Compound, System, Functional, Remark, Result
clean W(100) surface, "one impact of a neutral 25 eV He atom, 0° incidence along the surface normal, b = 1.45 Å and b = 1.70 Å for two top-layer W atoms, Ts = 0 K", r²SCAN molecular dynamics, "one trajectory, not a mean", "kinetic energy of the atoms that stay (at the run's end, after 205 fs) 4.00 eV; gain in potential energy (at the run's end, after 205 fs) 4.67 eV; energy carried off by the damping that stands for the surrounding solid (at the run's end, after 205 fs) 0.94 eV"
hydrogen-terminated silicon (111) surface with one H on each topmost atom, "one impact of a neutral 25 eV Ar atom, normal incidence at 0 K, aimed 0.1 Å off the highest Si, the path missing an H 1.5 Å above the top by 0.10 Å and a top-level Si by 0.10 Å", r²SCAN molecular dynamics, "one trajectory, not a mean", "kinetic energy of the atoms that stay (at the run's end, after 368 fs) 1.42 eV; gain in potential energy (at the run's end, after 368 fs) 11.32 eV; energy carried off by the damping that stands for the surrounding solid (at the run's end, after 368 fs) 4.91 eV"
rearranged form of amorphous Si3N4 with NH2 and NH, "one impact of a neutral 35 eV Ar atom, incident along the normal, aimed at a point 0.1 Å from the middle of the widest gap between the top atoms, on a line that passes 1.87 Å from H 2.1 Å below the top and 0.54 Å from N 3.1 Å below the top, slab at 0 K", r²SCAN molecular dynamics, "the total energy wasn't well conserved; the slab is thin for this impact; one trajectory, not a mean; a learned potential made the glass", "kinetic energy of the atoms that stay (at the run's end, after 354 fs) 5.68 eV; gain in potential energy (at the run's end, after 354 fs) 8.97 eV; energy carried off by the damping that stands for the surrounding solid (at the run's end, after 354 fs) 19.55 eV"
α-cristobalite SiO2(101) with 4.9 Si-H per nm², "one impact of a neutral 25 eV Ar atom, incident along the normal, on a line that passes 0.66 Å from H 0.8 Å above the top and 1.16 Å from Si 0.5 Å below the top, slab at 0 K", r²SCAN molecular dynamics, "the total energy wasn't well conserved; an atom too slow to escape was removed all the same; one trajectory, not a mean", "kinetic energy of the atoms that stay (at the run's end, after 552 fs) 4.30 eV; gain in potential energy (at the run's end, after 552 fs) 8.64 eV; energy carried off by the damping that stands for the surrounding solid (at the run's end, after 552 fs) 10.63 eV"
bare Cu(111), "one impact of a neutral 75 eV Ar atom, incident along the normal, aimed at a point 0.1 Å from the middle of the widest gap between the top atoms, on a line that passes 1.36 Å from Cu at the top and 1.47 Å from Cu at the top, slab at 0 K", r²SCAN molecular dynamics, "one trajectory, not a mean", "kinetic energy of the atoms that stay (at the run's end, after 405 fs) 10.80 eV; gain in potential energy (at the run's end, after 405 fs) 17.46 eV; energy carried off by the damping that stands for the surrounding solid (at the run's end, after 405 fs) 42.46 eV"